Calculated properties

According to r2SCAN, interstitial O near the interface of amorphous HfO2 on amorphous InGaZnO4 (0.5 Å into the amorphous HfO2 from interface 1, bonded to 1 O + 1 Zn at charge +2, bonded to 1 Hf + 1 In + 1 Zn at charge -2, Fermi level at the VBM of amorphous InGaZnO4, against O2 molecules) (remark: one site in one model; not checked against measurements) has a formation energy for a defect charge of 0 of 0.35 eV. According to rev-vdW-DF2, NH adsorbed on the Ru(0001) surface with 9.8 preadsorbed NH per nm² (1.02 nm² of surface per periodic cell) (remark: this method missed its lab check on clean surfaces) has a formation energy referenced to gas-phase NH<sub>3</sub> and H<sub>2</sub> of 0.26 eV and a weakening of adsorption relative to the clean surface (positive if weaker) of 1.08 eV. At the r2SCAN level, interstitial O in amorphous In-Zn oxide (In:Zn = 1:3) (mean over sites, Fermi level at the conduction band minimum, against ½O2) (remark: a learned potential made the glass; not checked against measurements, and a related check on crystals missed) shows an energy of formation for charge state 0 of 0.66 eV and an energy of formation for charge state -2 of -0.12 eV. At the optB88-vdW//rev-vdW-DF2 level, SiH<sub>3</sub>SiHSiH<sub>3</sub> adsorbed on Si-terminated PtSi(011) (axes b < a < c) (remark: the same calculation in rev-vdW-DF2 missed its lab check) shows a formation energy referenced to gas-phase SiH<sub>4</sub> and H<sub>2</sub> of -1.18 eV. At the optB88-vdW//rev-vdW-DF2 level, cyclo[C(CH2CH3)CH2CH2CH2CH2] adsorbed on Ni/Si-terminated NiSi(010) (axes b < a < c) (remark: the same calculation in rev-vdW-DF2 missed its lab check) shows a formation energy referenced to gas-phase CH<sub>4</sub> and H<sub>2</sub> of 4.07 eV. According to HSE06, O_i defect in amorphous In-Ga-Zn oxide, cation ratio In:Ga:Zn = 1:3:2 (at a site where it rests at charge 0 as a peroxide ion, with O bonded to Ga at 1.87 Å, Zn at 2.03 Å, and O bonded to Zn at 2.13 Å, In at 2.20 Å, Fermi level at the conduction band minimum, against ½O2) (remark: a learned potential made the glass; not checked against measurements, and a related check on crystals missed; a single hole may be bound too weakly; one site in one model) has an energy of formation for charge state -1 of 0.22 eV. At the r2SCAN level, substitutional F on the O site in amorphous Ga-Zn-O (Ga:Zn = 1:2) (on O site, pre-defect bond distances 1.92 Å to Ga and 1.96/1.99/2.09 Å to Zn, E<sub>C</sub> − E<sub>F</sub> = 0, w.r.t. ½F<sub>2</sub> and ½O<sub>2</sub>) (remark: a learned potential made the glass; not checked against measurements; one site in one model; includes a lasting rearrangement of the glass) shows an energy of formation for charge state +1 of -0.80 eV. According to DD-PBE0, F on O's site in amorphous In-Ga-Zn oxide (In:Ga:Zn = 1:3:6) (at an O site originally bonded to Ga at 1.84 Å, Zn at 1.99 Å, Zn at 2.01 Å, Zn at 2.07 Å, Fermi level at the conduction band minimum, against ½F2 and ½O2) (remark: a learned potential made the glass; not checked against measurements; one site in one model) has an energy of formation for charge state +1 of -0.15 eV and an energy of formation for charge state -1 of 0.09 eV. At the optB88-vdW//rev-vdW-DF2 level, CH<sub>3</sub>CHC adsorbed on the Rh(211) surface (remark: the same calculation in rev-vdW-DF2 missed its lab check) shows a formation energy referenced to gas-phase CH<sub>4</sub> and H<sub>2</sub> of 1.99 eV. At the HSE06 level, interstitial hydrogen near the interfaces of Si<sub>3</sub>N<sub>4</sub> with the two polar faces of Al<sub>0.25</sub>Ga<sub>0.75</sub>N (1.7 Å into the amorphous Si3N4 from interface 1, the metal face, (0001), of Al0.25Ga0.75N against Si3N4, bonded to 1 N at charge +1, bonded to 1 Ga at charge -1, Fermi level at the VBM of Al0.25Ga0.75N, against H2 molecules) (remark: one site in one model; the defect moves or rebonds away from this site; not checked against measurements) shows a formation energy for a defect charge of +1 of -2.77 eV. At the rev-vdW-DF2 level, the CH(O)CHCHCHCHCH ring adsorbed on Mo(110) (remark: this method missed its lab check) shows an E<sub>f</sub> [H<sub>2</sub>O(g)/CH<sub>4</sub>(g)/H<sub>2</sub>(g) reference] of 3.89 eV. At the RPBE//rev-vdW-DF2 level, the CCCH<sub>2</sub>CH<sub>2</sub>CH(O)CH ring adsorbed on W(110) (remark: the same calculation in rev-vdW-DF2 missed its lab check) shows an E<sub>f</sub> [H<sub>2</sub>O(g)/CH<sub>4</sub>(g)/H<sub>2</sub>(g) reference] of 5.79 eV.